When dinickel boride (101) (I4/mcm) deposited on silicon(110) (Fd-3m) is calculated with r²SCAN+rVV10 with HSE06 band edges (remark: this method failed a lab check: a barrier's change between two metals on one substrate), the Schottky barrier to the conduction band is 0.548 eV and the Schottky barrier to the valence band is 0.568 eV.

When the zirconium silicon telluride/1L-α-In2Se3 (octahedral indium down) junction is calculated with r²SCAN+rVV10, the unrelaxed interfacial cleavage energy is 0.256 J m⁻², the equilibrium interlayer distance deq is 3.51 Å, the contact work function is 4.92 eV and the change in E_vac after adding the 2D layer is -0.938 eV.

When gold(110) (Fm-3m) on RbLuS2(10-14) (R-3m), fit 2 is calculated with r²SCAN+rVV10 (remark: this method failed a lab check: work of separation), the W_sep is 1.06 J m⁻².

When P-3m1 ZrTe2(0001) on Fm-3m Cu(111), fit 4 is calculated with r²SCAN+rVV10, the W_sep is 1.14 J m⁻², the shortest nearest-neighbor distance across the interface is 2.55 Å and the junction contact potential is -0.0228 eV.

We ran r²SCAN+rVV10 on Al(111) on AlF3(11−20) (rhombohedral trifluoride structure) (remark: this method failed a lab check: a work of adhesion's change between two substrates) and found that its W_sep is 0.200 J m⁻², its work of adhesion (limited to the metal's work of cohesion) is 0.198 J m⁻² and its contact angle is 144 °.

When titanium monosilicide (210) (Pnma) deposited on zinc thioaluminate (100) (Fd-3m) is calculated with r²SCAN+rVV10 with HSE06 band edges (remark: this method failed a lab check: a barrier's change between two metals on one substrate), the Schottky barrier to the conduction band is 0.864 eV and the Schottky barrier to the valence band is 2.55 eV.

When RbSmO2(0001) (R-3m) on zirconia(111) (Fm-3m) is calculated with r²SCAN+rVV10 with HSE06 band edges (remark: 4f levels left out), the valence band offset of RbSmO2 with respect to ZrO2 is 3.94 eV and the conduction band offset of RbSmO2 with respect to ZrO2 is 3.83 eV.

We ran r²SCAN+rVV10 on the zirconium(0001)/1L-SnO junction and found that its unrelaxed interfacial cleavage energy is 1.48 J m⁻², its equilibrium interlayer distance deq is 2.67 Å, its contact work function is 4.32 eV and its change in E_vac after adding the 2D layer is -0.486 eV.

We ran r²SCAN+rVV10 on Pd3Te2(110) (Cmcm) on Cs2HgO2(101) (I4/mmm) and found that its shortest nearest-neighbor distance across the interface is 2.20 Å and its potential step due to the interface dipole is 2.75 eV.

We ran r²SCAN+rVV10 on P4/nmm ThOS(001) on P21/m HfS3(001) and found that its W_sep is 0.275 J m⁻², its shortest nearest-neighbor distance across the interface is 3.30 Å and its potential step due to the interface dipole is 0.152 eV.

We ran r²SCAN+rVV10 on potassium tetrachloroplatinate (100) (P4/mmm) on magnesium iodide (0001) (P-3m1) and found that its W_sep is 0.153 J m⁻², its shortest nearest-neighbor distance across the interface is 3.57 Å and its potential step due to the interface dipole is -0.391 eV.

When FeNi(001) (P4/mmm) on cesium lead fluoride (100) (Pm-3m) is calculated with r²SCAN+rVV10 (remark: this method failed a lab check: work of separation), the W_sep is 0.791 J m⁻².